Computed values

Within DFT (r2SCAN), Hf2TaTiV4Ge4 (Amm2) is found to have an E_form of -0.6 eV per atom.
Within HSE06+D3(BJ), TaWS2Te2 (P-6m2) is found to have an E_form of -0.7 eV per atom.
Within SevenNet-l3i5 (machine-learned potential), Ti3Mo3Ge2Si (P-62m) is found to have an E_form of -0.6 eV per atom.
Sr3InO (P63/mmc) was studied in MACE-MPA-0 (machine-learned potential), where its E_form equals -1.3 eV per atom.